Calculated properties

Formula; Case; Functional; Remark; Shortest hydrogen bond (O-H···Br, from the surface's H to the acceptor) [Å]; Largest change in Br-H bond length on adsorption [Å]
HBr adsorbed on hydroxylated α-Al2O3(0001), with 5.1 terminal OH and 5.1 bridging OH per nm²; coverage 0.73 per nm², intact; r²SCAN+rVV10; at best metastable, as a reacted form is lower in r2SCAN+rVV10; 2.74; 0.008